Computed values

According to r2SCAN, Mn2RhPd (Cmmm, No. 65) has a shortest Mn–Pd bond length of 2.68 Å and a shortest Mn–Rh bond length of 2.68 Å.

According to r²SCAN+U, RbSrPuBr6 (P-31c, No. 163) has a formation energy relative to the convex hull of 19 meV atom⁻¹ and a theoretical density of 3.95 g/cm^3.

At the r2SCAN level, V4W2Al3C3 (C2/c) shows a formation energy of -0.42 eV atom⁻¹.

According to r2SCAN, Mg5RhCu (Cmcm, No. 63) has an imaginary part of the dielectric constant due to interband transitions at 3 eV of 9.0 and an imaginary part of the dielectric constant due to interband transitions at 5 eV of 2.8.